Relaxed structures from a DFT study of N substituting for O at the (-111) twin boundary in monoclinic HfO2

They can include metastable forms and reference structures, such as a clean host or a free molecule. Learned potentials proposed many of the starting structures, and made any amorphous part.

A periodic cell (120 Hf, 1 N and 239 O atoms, charge -1), relaxed in r2SCAN:
360
Lattice="10.2331 -6.5272 0 9.9524 6.5272 0 3.0351 1.2752 31.4417" pbc="T T T"
O 1.67 0.691 0.015
O 8.398 0.691 0.015
O 15.127 0.691 0.014
O 10.039 -2.747 0.241
O 6.534 3.78 0.241
O 13.263 3.781 0.24
O 6.288 -0.591 0.437
O 13.016 -0.591 0.436
O 9.513 5.936 0.437
Hf 9.969 -4.957 0.498
Hf 6.463 1.57 0.499
Hf 13.192 1.57 0.498
Hf 8.298 -1.396 0.709
Hf 15.027 -1.396 0.708
Hf 11.523 5.131 0.709
Hf 5.085 -2.085 1.113
Hf 11.814 -2.085 1.111
Hf 8.31 4.441 1.111
O 7.007 -2.954 1.207
O 13.736 -2.954 1.207
Hf 3.285 1.53 1.224
Hf 10.014 1.53 1.222
Hf 16.742 1.53 1.222
O 10.232 3.572 1.207
O 3.499 -0.63 1.553
O 10.227 -0.631 1.553
O 16.956 -0.63 1.551
O 11.535 -4.104 1.802
O 8.03 2.423 1.802
O 14.758 2.423 1.801
O 8.753 -4.918 2.12
O 5.248 1.609 2.121
O 11.976 1.608 2.12
O 8.02 -0.942 2.763
O 14.749 -0.942 2.76
O 11.245 5.586 2.762
O 5.243 -1.779 3.148
O 11.972 -1.779 3.147
O 8.468 4.748 3.146
O 3.049 1.322 3.391
O 9.777 1.323 3.39
O 16.506 1.323 3.389
Hf 3.23 -0.864 3.682
Hf 9.956 -0.865 3.68
Hf 16.687 -0.865 3.678
O 9.8 -2.905 3.792
O 6.295 3.622 3.792
O 13.023 3.622 3.79
Hf 11.75 -3.821 3.955
Hf 8.245 2.706 3.954
Hf 14.973 2.705 3.953
Hf 8.507 -4.463 4.123
Hf 5.001 2.064 4.127
Hf 11.729 2.065 4.124
O 10.456 -5.35 4.292
O 6.95 1.177 4.292
O 13.677 1.177 4.292
Hf 6.761 -0.854 4.379
Hf 13.491 -0.856 4.375
Hf 9.987 5.671 4.377
O 6.994 -3.046 4.682
O 13.722 -3.046 4.684
O 10.216 3.481 4.683
O 4.772 0.037 4.88
O 11.499 0.037 4.878
O 18.23 0.037 4.875
O 8.685 -0.752 5.267
O 15.413 -0.755 5.263
O 11.91 5.772 5.267
O 11.542 -3.359 5.937
O 8.034 3.166 5.936
O 14.764 3.169 5.933
O 8.742 -4.185 6.302
O 5.234 2.341 6.305
O 11.961 2.34 6.3
O 6.514 -1.078 6.522
O 13.243 -1.079 6.519
O 9.738 5.45 6.52
Hf 6.753 -3.272 6.833
Hf 13.478 -3.272 6.842
Hf 9.971 3.256 6.839
O 3.058 1.218 6.937
O 9.784 1.22 6.941
O 16.513 1.22 6.929
Hf 5.003 0.331 7.092
Hf 11.732 0.329 7.08
Hf 18.464 0.331 7.082
Hf 1.759 -0.334 7.279
Hf 8.486 -0.333 7.278
Hf 15.215 -0.332 7.273
O 3.709 -1.226 7.397
O 10.435 -1.224 7.394
O 17.164 -1.222 7.393
Hf 10.248 -3.259 7.527
Hf 6.74 3.271 7.527
Hf 13.466 3.268 7.52
O 10.493 -5.449 7.822
O 6.979 1.076 7.824
O 13.705 1.077 7.818
O 8.262 -2.349 8.036
O 14.991 -2.347 8.035
O 11.485 4.177 8.032
O 12.185 -3.169 8.414
O 8.677 3.368 8.411
O 15.408 3.358 8.404
O 11.535 0.747 9.073
O 4.798 0.754 9.082
O 18.266 0.762 9.061
O 15.443 -0.041 9.446
O 2.004 -0.053 9.455
O 8.724 -0.046 9.457
O 10.004 -3.481 9.662
O 6.499 3.036 9.663
O 13.231 3.047 9.658
O 6.545 -1.181 10.044
Hf 13.454 0.842 9.975
Hf 6.725 0.854 9.977
Hf 20.203 0.86 9.984
O 13.271 -1.186 10.061
O 9.776 5.349 10.057
Hf 8.49 -2.07 10.238
Hf 15.224 -2.063 10.239
Hf 11.716 4.456 10.24
Hf 11.977 -2.73 10.434
Hf 8.466 3.831 10.421
Hf 15.2 3.821 10.4
O 10.425 2.896 10.537
O 17.146 2.903 10.544
O 13.938 -3.628 10.553
Hf 3.512 0.869 10.694
Hf 10.261 0.861 10.672
Hf 16.991 0.851 10.659
O 17.176 -1.317 10.928
O 10.447 -1.325 10.957
O 13.674 5.207 10.965
O 11.758 -4.76 11.192
O 8.256 1.767 11.196
O 14.975 1.773 11.188
O 18.912 0.949 11.547
O 5.471 0.932 11.58
O 12.197 0.953 11.577
O 8.247 -1.61 12.227
O 14.971 -1.597 12.213
O 11.486 4.883 12.229
O 8.722 4.091 12.54
O 15.426 4.095 12.539
O 12.169 -2.45 12.56
O 3.268 0.629 12.816
O 10.01 0.623 12.793
O 16.731 0.641 12.775
O 9.966 -3.574 13.126
Hf 10.225 -1.541 13.128
O 6.515 2.94 13.134
Hf 13.44 5.005 13.136
Hf 16.882 -1.522 13.2
Hf 8.425 2.079 13.239
Hf 15.139 2.079 13.226
O 13.216 2.968 13.152
Hf 11.918 -4.425 13.367
Hf 5.223 1.399 13.623
Hf 11.932 1.401 13.641
Hf 18.663 1.374 13.604
O 20.612 0.524 13.749
Hf 10.247 4.96 13.841
Hf 7.043 -1.584 13.857
Hf 13.808 -1.562 13.883
O 7.23 0.576 13.902
O 13.889 0.62 13.865
O 13.811 -3.758 14.057
O 10.19 2.727 14.136
O 16.901 2.731 14.129
O 5.119 -0.706 14.343
O 11.817 -0.726 14.395
O 18.546 -0.706 14.362
O 8.95 -1.325 14.697
O 12.164 5.238 14.701
N 15.645 -1.29 14.765
O 11.648 -3.864 15.42
O 5.388 2.173 15.52
O 12.101 2.222 15.522
O 18.815 2.192 15.487
O 14.847 3.271 15.748
O 8.119 3.237 15.76
O 10.225 4.592 16.05
O 7.012 -1.951 16.056
O 13.557 -2.012 16.109
O 3.585 0.323 16.197
O 10.279 0.396 16.175
Hf 13.682 -4.141 16.284
O 17.08 0.352 16.302
Hf 16.888 2.424 16.336
Hf 10.141 2.462 16.337
Hf 18.485 -1.156 16.497
Hf 5.058 -1.143 16.501
Hf 11.813 -0.957 16.56
Hf 8.481 -0.561 16.698
Hf 15.234 -0.584 16.676
Hf 11.701 5.986 16.714
Hf 10.213 -4.192 16.941
O 6.511 0.296 16.916
O 19.955 0.304 16.916
O 13.237 0.36 16.968
Hf 6.69 2.37 17.011
Hf 13.43 2.431 17
O 10.005 -1.987 17.219
O 16.638 -1.987 17.336
O 13.136 4.572 17.311
O 15.335 1.517 17.53
O 12.139 -5.014 17.58
O 8.604 1.495 17.55
O 4.662 2.488 17.933
O 11.379 2.54 17.941
O 18.137 2.541 17.92
O 12.121 -1.673 18.504
O 8.617 4.818 18.486
O 15.342 4.821 18.483
O 8.216 -0.891 18.829
O 14.916 -0.86 18.904
O 11.411 5.675 18.864
O 10.389 -3.939 19.142
O 6.886 2.583 19.177
O 13.607 2.594 19.165
Hf 10.177 -1.776 19.405
Hf 16.883 -1.749 19.442
Hf 13.383 4.781 19.439
O 3.639 0.291 19.517
O 10.373 0.292 19.468
O 17.1 0.298 19.494
Hf 11.903 -5.344 19.674
Hf 8.407 1.167 19.666
Hf 15.124 1.168 19.658
Hf 4.909 1.854 19.862
Hf 11.633 1.858 19.864
Hf 18.367 1.858 19.85
O 13.185 -3.801 20.087
Hf 6.673 -1.777 20.078
Hf 13.4 -1.765 20.097
O 9.672 2.717 20.086
O 16.41 2.719 20.062
Hf 9.887 4.761 20.083
O 6.439 0.401 20.396
O 13.151 0.423 20.412
O 19.887 0.42 20.407
O 8.653 -2.657 20.641
O 11.868 3.877 20.646
O 15.381 -2.665 20.656
O 11.442 -1.825 21.002
O 7.955 4.708 21.008
O 14.687 4.692 21.001
O 8.618 0.682 21.662
O 15.34 0.699 21.662
O 11.836 7.219 21.673
O 4.689 1.54 22.046
O 18.14 1.548 22.039
O 11.408 1.551 22.043
O 6.906 -1.558 22.25
O 13.63 -1.552 22.256
O 10.127 4.974 22.258
Hf 6.669 0.628 22.547
O 10.366 -3.853 22.643
Hf 13.394 0.638 22.55
Hf 20.122 0.633 22.552
O 6.865 2.671 22.645
O 13.586 2.677 22.646
Hf 8.411 -2.963 22.813
Hf 15.139 -2.965 22.817
Hf 11.631 3.569 22.819
Hf 11.66 -2.307 22.981
Hf 8.158 4.218 22.984
Hf 14.888 4.218 22.983
O 9.706 -1.419 23.178
O 16.434 -1.418 23.171
Hf 3.172 0.625 23.248
Hf 9.901 0.624 23.248
Hf 16.628 0.626 23.243
O 12.933 5.111 23.172
O 13.171 -3.713 23.555
O 9.664 2.813 23.558
O 16.394 2.813 23.555
O 5.162 -0.297 23.77
O 11.885 -0.29 23.768
O 18.613 -0.292 23.77
O 7.954 0.567 24.142
O 14.683 0.57 24.143
O 21.409 0.571 24.147
O 15.343 -3.442 24.811
O 11.837 3.088 24.811
O 18.567 3.084 24.809
O 11.426 -2.618 25.169
O 7.92 3.91 25.171
O 14.65 3.908 25.17
O 3.412 0.845 25.402
O 10.138 0.845 25.403
O 16.867 0.845 25.401
Hf 13.404 -3.5 25.716
O 6.892 -1.463 25.735
O 13.619 -1.462 25.733
Hf 9.899 3.028 25.718
Hf 16.629 3.026 25.716
O 10.114 5.065 25.734
Hf 11.658 -0.596 25.933
Hf 18.386 -0.595 25.933
Hf 14.883 5.93 25.933
Hf 8.168 0.086 26.125
Hf 14.897 0.086 26.124
Hf 11.392 6.613 26.126
O 6.199 0.963 26.317
O 12.927 0.964 26.316
O 19.655 0.963 26.32
Hf 9.909 -3.516 26.372
Hf 6.404 3.011 26.374
Hf 13.133 3.012 26.374
O 9.684 -1.329 26.646
O 16.412 -1.328 26.646
O 12.908 5.199 26.647
O 11.883 -4.412 26.95
O 8.377 2.115 26.951
O 15.106 2.114 26.951
O 14.676 -3.559 27.328
O 11.172 2.968 27.329
O 17.901 2.967 27.328
O 11.906 -1.266 27.87
O 18.634 -1.267 27.871
O 15.13 5.261 27.871
O 7.956 -0.233 28.267
O 14.684 -0.233 28.267
O 11.18 6.294 28.269
O 10.15 -3.307 28.506
O 6.645 3.22 28.507
O 13.373 3.22 28.507
Hf 9.869 -1.123 28.805
Hf 16.597 -1.123 28.805
Hf 13.093 5.404 28.806
O 3.347 0.945 28.892
O 10.076 0.945 28.893
O 16.804 0.945 28.892
Hf 8.085 1.806 29.09
Hf 14.813 1.806 29.089
Hf 21.542 1.807 29.089
Hf 4.783 2.399 29.3
Hf 11.512 2.399 29.301
Hf 18.24 2.399 29.299
Hf 13.134 -1.167 29.466
Hf 9.629 5.36 29.466
Hf 16.358 5.36 29.466
O 6.254 0.906 29.619
O 12.982 0.906 29.619
O 19.71 0.906 29.619
O 13.061 -3.325 29.75
O 9.556 3.202 29.751
O 16.284 3.202 29.75
O 8.432 -1.975 30.063
O 15.16 -1.973 30.064
O 11.656 4.554 30.065
O 11.186 -0.964 30.291
O 17.914 -0.964 30.291
O 14.41 5.563 30.291
O 7.59 2.595 31.097
O 14.318 2.595 31.096
O 21.047 2.595 31.096

A periodic cell (120 Hf and 240 O atoms), relaxed in r2SCAN:
360
Lattice="10.2331 -6.5272 0 9.9524 6.5272 0 3.0351 1.2752 31.4417" pbc="T T T"
O 1.671 0.694 0.015
O 8.399 0.693 0.015
O 15.128 0.694 0.015
O 10.041 -2.746 0.241
O 6.536 3.781 0.241
O 13.266 3.782 0.24
O 6.29 -0.59 0.444
O 13.019 -0.589 0.442
O 9.515 5.938 0.443
Hf 9.97 -4.955 0.498
Hf 6.464 1.572 0.498
Hf 13.193 1.572 0.497
Hf 8.298 -1.396 0.709
Hf 15.027 -1.396 0.708
Hf 11.523 5.131 0.709
Hf 5.086 -2.083 1.115
Hf 11.815 -2.084 1.113
Hf 8.311 4.443 1.112
O 7.007 -2.955 1.208
O 13.736 -2.954 1.207
Hf 3.286 1.53 1.223
Hf 10.015 1.53 1.222
Hf 16.743 1.53 1.222
O 10.232 3.572 1.208
O 3.499 -0.631 1.558
O 10.227 -0.631 1.557
O 16.956 -0.631 1.556
O 11.535 -4.104 1.808
O 8.03 2.423 1.807
O 14.759 2.424 1.807
O 8.754 -4.916 2.123
O 5.249 1.611 2.124
O 11.978 1.61 2.123
O 8.022 -0.947 2.769
O 14.751 -0.946 2.767
O 11.247 5.582 2.769
O 5.244 -1.778 3.154
O 11.972 -1.779 3.152
O 8.468 4.748 3.151
O 3.05 1.321 3.395
O 9.779 1.321 3.393
O 16.507 1.321 3.393
Hf 3.231 -0.865 3.683
Hf 9.958 -0.866 3.681
Hf 16.688 -0.866 3.68
O 9.802 -2.905 3.803
O 6.297 3.621 3.802
O 13.025 3.621 3.801
Hf 11.751 -3.823 3.955
Hf 8.246 2.704 3.953
Hf 14.975 2.703 3.954
Hf 8.509 -4.465 4.123
Hf 5.003 2.062 4.125
Hf 11.732 2.062 4.122
O 10.455 -5.351 4.298
O 6.95 1.176 4.297
O 13.678 1.175 4.297
Hf 6.763 -0.856 4.381
Hf 13.493 -0.859 4.377
Hf 9.989 5.67 4.378
O 6.995 -3.049 4.69
O 13.723 -3.049 4.691
O 10.218 3.478 4.689
O 4.772 0.036 4.891
O 11.5 0.036 4.889
O 18.23 0.036 4.886
O 8.686 -0.753 5.274
O 15.415 -0.756 5.271
O 11.911 5.771 5.275
O 11.544 -3.367 5.946
O 8.038 3.158 5.943
O 14.766 3.161 5.943
O 8.742 -4.188 6.313
O 5.234 2.34 6.314
O 11.964 2.338 6.311
O 6.515 -1.082 6.53
O 13.244 -1.083 6.527
O 9.74 5.445 6.528
Hf 6.754 -3.275 6.836
Hf 13.481 -3.276 6.841
Hf 9.978 3.252 6.836
O 16.515 1.217 6.947
O 3.058 1.216 6.952
O 9.788 1.217 6.955
Hf 5.003 0.327 7.094
Hf 11.735 0.324 7.082
Hf 18.466 0.326 7.084
Hf 1.761 -0.337 7.28
Hf 8.489 -0.336 7.278
Hf 15.218 -0.336 7.274
O 3.709 -1.229 7.411
O 10.437 -1.228 7.406
O 17.165 -1.227 7.404
Hf 10.249 -3.263 7.527
Hf 6.742 3.266 7.524
Hf 13.471 3.263 7.525
O 10.49 -5.455 7.835
O 6.978 1.071 7.835
O 13.709 1.071 7.832
O 8.262 -2.351 8.048
O 14.99 -2.35 8.049
O 11.486 4.175 8.046
O 12.187 -3.171 8.424
O 8.682 3.361 8.415
O 15.411 3.353 8.416
O 4.799 0.75 9.094
O 11.542 0.74 9.088
O 18.266 0.747 9.078
O 2 -0.051 9.473
O 15.452 -0.05 9.465
O 8.726 -0.049 9.47
O 10.004 -3.49 9.67
O 6.504 3.039 9.67
O 13.233 3.04 9.672
Hf 6.725 0.848 9.98
Hf 13.462 0.837 9.983
Hf 20.204 0.854 9.99
O 6.545 -1.185 10.058
O 13.275 -1.192 10.077
O 9.776 5.343 10.07
Hf 8.493 -2.074 10.235
Hf 15.221 -2.073 10.239
Hf 11.72 4.453 10.24
Hf 11.977 -2.737 10.425
Hf 8.479 3.815 10.405
Hf 15.201 3.816 10.405
O 13.936 -3.63 10.566
O 10.426 2.89 10.552
O 17.149 2.897 10.558
Hf 3.515 0.864 10.702
Hf 10.268 0.851 10.676
Hf 16.994 0.854 10.666
O 10.45 -1.335 10.965
O 17.177 -1.333 10.969
O 13.673 5.203 10.974
O 11.757 -4.756 11.216
O 8.256 1.766 11.204
O 14.98 1.765 11.205
O 5.472 0.936 11.593
O 12.21 0.935 11.6
O 18.913 0.934 11.568
O 8.247 -1.611 12.232
O 14.983 -1.597 12.236
O 11.486 4.875 12.24
O 12.189 -2.435 12.575
O 8.703 4.093 12.55
O 15.421 4.091 12.55
O 3.266 0.624 12.831
O 10.009 0.62 12.8
O 16.725 0.617 12.801
O 9.975 -3.579 13.125
Hf 10.213 -1.543 13.129
Hf 16.941 -1.542 13.14
O 6.509 2.949 13.15
Hf 13.443 4.994 13.14
Hf 8.427 2.07 13.238
Hf 15.143 2.071 13.24
O 13.224 2.945 13.163
Hf 11.914 -4.428 13.372
Hf 5.217 1.389 13.631
Hf 18.659 1.376 13.614
Hf 11.934 1.395 13.655
O 20.619 0.531 13.805
Hf 7.04 -1.585 13.857
Hf 13.76 -1.587 13.851
O 7.228 0.58 13.911
O 13.937 0.586 13.945
Hf 10.259 4.955 13.852
O 13.806 -3.752 14.057
O 10.194 2.724 14.132
O 16.91 2.736 14.118
O 5.119 -0.705 14.344
O 11.824 -0.721 14.377
O 18.537 -0.719 14.354
O 8.95 -1.324 14.699
O 15.656 -1.345 14.723
O 12.169 5.221 14.707
O 11.652 -3.754 15.443
O 5.383 2.2 15.516
O 12.098 2.227 15.524
O 18.811 2.196 15.489
O 14.849 3.267 15.748
O 8.118 3.254 15.762
O 10.22 4.598 16.05
O 13.626 -1.954 16.051
O 7.007 -1.949 16.054
O 3.58 0.343 16.181
O 17.015 0.342 16.196
O 10.292 0.39 16.177
Hf 13.681 -4.131 16.295
Hf 16.881 2.427 16.328
Hf 10.14 2.462 16.343
Hf 5.056 -1.138 16.503
Hf 18.489 -1.145 16.499
Hf 11.802 -0.98 16.546
Hf 8.477 -0.554 16.699
Hf 15.199 -0.553 16.708
Hf 11.698 5.991 16.716
Hf 10.209 -4.177 16.945
O 6.501 0.307 16.907
O 19.942 0.312 16.91
O 13.209 0.36 16.982
Hf 6.69 2.378 17.007
Hf 13.421 2.437 17.002
O 9.988 -1.983 17.22
O 16.627 -1.961 17.297
O 13.137 4.581 17.304
O 8.603 1.495 17.535
O 15.326 1.5 17.521
O 12.128 -5.013 17.563
O 4.655 2.515 17.929
O 18.126 2.522 17.911
O 11.376 2.555 17.938
O 12.127 -1.706 18.472
O 8.609 4.817 18.473
O 15.341 4.822 18.476
O 8.21 -0.884 18.822
O 14.91 -0.853 18.849
O 11.406 5.68 18.855
O 10.382 -3.939 19.133
O 6.882 2.589 19.16
O 13.607 2.598 19.159
Hf 10.172 -1.774 19.404
Hf 16.887 -1.749 19.431
Hf 13.382 4.786 19.44
O 3.638 0.298 19.495
O 10.375 0.292 19.455
O 17.091 0.299 19.475
Hf 11.899 -5.343 19.674
Hf 8.406 1.168 19.666
Hf 15.122 1.176 19.667
Hf 4.906 1.858 19.863
Hf 11.633 1.858 19.864
Hf 18.365 1.857 19.853
O 13.181 -3.801 20.082
Hf 6.671 -1.771 20.078
Hf 13.396 -1.767 20.087
O 9.67 2.719 20.074
O 16.405 2.722 20.054
Hf 9.887 4.761 20.082
O 6.437 0.408 20.387
O 13.154 0.419 20.398
O 19.882 0.42 20.398
O 8.649 -2.654 20.627
O 15.374 -2.647 20.635
O 11.865 3.881 20.636
O 11.447 -1.825 20.985
O 7.95 4.708 20.994
O 14.685 4.7 20.994
O 8.617 0.682 21.652
O 15.34 0.693 21.653
O 11.835 7.215 21.662
O 4.686 1.548 22.033
O 11.408 1.552 22.03
O 18.137 1.551 22.029
O 6.905 -1.556 22.241
O 13.626 -1.553 22.245
O 10.123 4.974 22.246
Hf 6.669 0.631 22.545
Hf 13.394 0.637 22.549
O 10.365 -3.851 22.629
Hf 20.122 0.634 22.55
O 6.861 2.675 22.629
O 13.586 2.677 22.633
Hf 8.41 -2.961 22.813
Hf 15.138 -2.961 22.816
Hf 11.632 3.57 22.818
Hf 11.66 -2.307 22.978
Hf 8.156 4.219 22.982
Hf 14.887 4.219 22.983
O 9.707 -1.417 23.163
O 16.433 -1.415 23.161
Hf 3.172 0.627 23.245
Hf 9.901 0.626 23.245
Hf 16.629 0.627 23.243
O 12.93 5.112 23.164
O 13.17 -3.712 23.547
O 9.664 2.814 23.549
O 16.393 2.814 23.548
O 5.159 -0.291 23.76
O 11.884 -0.288 23.759
O 18.611 -0.289 23.762
O 7.954 0.569 24.133
O 14.682 0.57 24.135
O 21.409 0.572 24.139
O 15.343 -3.44 24.803
O 11.838 3.087 24.804
O 18.567 3.086 24.801
O 11.425 -2.615 25.159
O 7.919 3.912 25.161
O 14.649 3.911 25.162
O 3.41 0.846 25.395
O 10.137 0.846 25.395
O 16.865 0.846 25.394
Hf 13.404 -3.498 25.714
O 6.891 -1.461 25.727
O 13.619 -1.46 25.726
Hf 9.899 3.029 25.715
Hf 16.629 3.029 25.714
O 10.114 5.067 25.727
Hf 11.659 -0.595 25.932
Hf 18.387 -0.594 25.933
Hf 14.883 5.932 25.932
Hf 8.168 0.087 26.123
Hf 14.896 0.088 26.123
Hf 11.392 6.614 26.124
O 6.199 0.966 26.309
O 12.927 0.966 26.309
O 19.655 0.965 26.312
Hf 9.909 -3.514 26.37
Hf 6.404 3.014 26.371
Hf 13.133 3.014 26.372
O 9.684 -1.327 26.642
O 16.412 -1.326 26.642
O 12.908 5.201 26.643
O 11.882 -4.409 26.944
O 8.377 2.118 26.945
O 15.106 2.118 26.945
O 14.677 -3.56 27.323
O 11.172 2.968 27.324
O 17.901 2.968 27.322
O 11.906 -1.263 27.867
O 18.634 -1.264 27.868
O 15.13 5.264 27.867
O 7.956 -0.23 28.262
O 14.684 -0.23 28.262
O 11.179 6.297 28.263
O 10.149 -3.306 28.502
O 6.644 3.222 28.503
O 13.373 3.222 28.504
Hf 9.869 -1.121 28.803
Hf 16.597 -1.12 28.804
Hf 13.093 5.407 28.804
O 3.347 0.948 28.891
O 10.075 0.948 28.891
O 16.803 0.948 28.891
Hf 8.085 1.81 29.088
Hf 14.813 1.81 29.088
Hf 21.541 1.81 29.087
Hf 4.783 2.401 29.299
Hf 11.511 2.401 29.299
Hf 18.24 2.401 29.298
Hf 13.135 -1.164 29.465
Hf 9.63 5.363 29.465
Hf 16.359 5.363 29.465
O 6.255 0.909 29.617
O 12.983 0.909 29.618
O 19.711 0.909 29.618
O 13.061 -3.323 29.75
O 16.284 3.204 29.75
O 9.556 3.205 29.75
O 8.432 -1.972 30.058
O 15.16 -1.97 30.06
O 11.656 4.558 30.062
O 11.186 -0.962 30.29
O 17.915 -0.962 30.29
O 14.411 5.566 30.29
O 7.591 2.594 31.098
O 14.319 2.595 31.097
O 21.048 2.594 31.098
